DFT results

When V_Si^{0} (site 3 of 4) in C5Ge2Si7 (space group Imm2, No. 44) (28-atom cell, chemical potentials of the pure elements) is calculated with r²SCAN, the formation energy is 0.80 eV. We ran PET-OMAD-S (machine-learned potential) on a neutral Al interstitial in InGa5Al2N8 (space group P-4m2) (32-atom cell, from the pure elements) and found that its formation energy is 4.80 eV. We ran HSE on a neutral Ta-on-Rh antisite in TaRu2Rh (space group P4/mmm) (32-atom cell, from the pure elements) (remark: doubtful: it includes the strain energy of another functional's geometry) and found that its formation energy is 0.85 eV. When Se_Te^{0} in ordered Cd0.75Hg0.25Se0.75Te0.25 (space group P3m1, No. 156) (32-atom cell, chemical potentials of the pure elements) is calculated with MACE-MPA-0 (machine-learned potential), the formation energy is -0.17 eV. We ran GGA-PBEsol on a neutral Ni vacancy in Zr4CoNi (space group I422) (24-atom cell, from the pure elements) and found that its formation energy is 2.16 eV. We ran r²SCAN on V_In^{0} in Ag2InY5 (space group I4/mcm, No. 140) (32-atom cell, chemical potentials of the pure elements) and found that its formation energy is 2.64 eV. When Ga_In^{0} (site 2 of 5) in As4GaIn5P2 (space group P3m1, No. 156) (36-atom cell, chemical potentials of the pure elements) is calculated with AM05 (remark: doubtful: it includes the strain energy of another functional's geometry), the formation energy is -0.26 eV. When Sn_i^{0} in InMg9Sn2 (space group P4/mmm, No. 123) (24-atom cell, chemical potentials of the pure elements) is calculated with HSE (remark: doubtful: it includes the strain energy of another functional's geometry), the formation energy is 2.31 eV. When a neutral W vacancy (site 1 of 2) in NbW2MoS8 (space group Pmm2) (24-atom cell, from the pure elements) is calculated with r²SCAN+rVV10 (remark: doubtful: it includes the strain energy of another functional's geometry), the formation energy is 6.53 eV. When Al_Si^{0} in AlO6Si2 (space group C222, No. 21) (36-atom cell, chemical potentials of the pure elements) is calculated with PET-OMat-S (machine-learned potential), the formation energy is 2.42 eV. We ran SevenNet-0 (machine-learned potential) on Sn_i^{0} in ordered Sn0.375Ge0.5625Si0.0625 (space group Cm, No. 8) (32-atom cell, chemical potentials of the pure elements) and found that its formation energy is 1.20 eV. When V_O^{0} (next to 1 Al and 1 Zr) in Al2O9Sr3Zr (space group P-3m1, No. 164) (45-atom cell, chemical potentials of the pure elements) is calculated with r²SCAN+rVV10, the formation energy is 0.16 eV. When O_i^{0} in LiOH (anhydrous lithium hydroxide) (space group P4/nmm, No. 129) (48-atom cell, chemical potentials of the pure elements) is calculated with rVV10, the formation energy is 0.96 eV. When V_In^{0} (site 2 of 2) in I5In4Tl (space group Immm, No. 71) (30-atom cell, chemical potentials of the pure elements) is calculated with PET-OMat-S (machine-learned potential), the formation energy is 0.41 eV. When V_Ti^{0} in AuIn2Ti (space group P4/mmm, No. 123) (32-atom cell, chemical potentials of the pure elements) is calculated with MACE-MPA-0 (machine-learned potential), the formation energy is 0.61 eV. We ran GGA-PBEsol on Ge_W^{0} in Ge2Si2TaW (space group P4/mmm, No. 123) (24-atom cell, chemical potentials of the pure elements) and found that its formation energy is 4.05 eV. When a neutral S vacancy in Pd5S2 (space group P-1) (28-atom cell, S-rich) is calculated with MACE-MPA-0 (machine-learned potential), the formation energy is 1.36 eV. When Zn_Be^{0} (site 1 of 3) in Be3CdS7Zn3 (space group R3m, No. 160) (42-atom cell, chemical potentials of the pure elements) is calculated with r²SCAN, the formation energy is 0.19 eV. We ran optB88-vdW on Ca_Ba^{0} in BaBiCaCuO5 (space group P4mm, No. 99) (36-atom cell, chemical potentials of the pure elements) (remark: doubtful: it includes the strain energy of another functional's geometry) and found that its formation energy is 0.11 eV. When V_Y^{0} in AgMg3Y3Zn2 (space group P31m, No. 157) (27-atom cell, chemical potentials of the pure elements) is calculated with GGA-PBEsol, the formation energy is 2.61 eV. When V_Bi^{0} in AuBi2Pt (space group R-3m, No. 166) (28-atom cell, chemical potentials of the pure elements) is calculated with GGA-PBEsol, the formation energy is 1.11 eV. We ran rev-vdW-DF2 on a neutral Y vacancy (16-fold site) in YAgAl2 (space group C2/m) (36-atom cell, from the pure elements) (remark: doubtful: it includes the strain energy of another functional's geometry) and found that its formation energy is 2.77 eV. When Al_Cr^{0} in AlCr3Mn2Se8 (space group R-3m, No. 166) (28-atom cell, chemical potentials of the pure elements) is calculated with HSE (remark: doubtful: it includes the strain energy of another functional's geometry), the formation energy is -0.18 eV. We ran r²SCAN on V_Pt^{0} (next to 3 Ga, 4 Pt and 4 Y) in Ga2PdPt3Y2 (space group P3m1, No. 156) (32-atom cell, chemical potentials of the pure elements) and found that its formation energy is 1.70 eV.